a single Co adatom on Cu(100) with Al in a quarter of its top layer was studied in RPBE (remark: the same calculation in r2SCAN+rVV10 missed its lab check on metal adatoms; the added element's arrangement is assumed), where its atomic adsorption energy with respect to the isolated atom (negative means binding) equals -2.829 eV.
a single W adatom on a pseudomorphic Nb monolayer on W(110) was studied in DFT-PBEsol (remark: the same calculation in r2SCAN+rVV10 missed its lab check on metal adatoms; functionals disagree on its spin; the added element's arrangement is assumed), where its atomic adsorption energy with respect to the isolated atom (negative means binding) equals -6.320 eV.
a single Cu adatom on Ru(0001) covered by one pseudomorphic Al layer was studied in DFT-PBEsol (remark: the same calculation in r2SCAN+rVV10 missed its lab check on metal adatoms; the added element's arrangement is assumed), where its atomic adsorption energy with respect to the isolated atom (negative means binding) equals -3.107 eV.
Within r2SCAN+rVV10, an individual Mo ad-atom on Mo(110) whose topmost layer has one in four atoms replaced by Zn (remark: this method missed its lab check on metal adatoms; the added element's arrangement is assumed) is found to have an atomic adsorption energy with respect to the isolated atom (negative means binding) of -4.717 eV.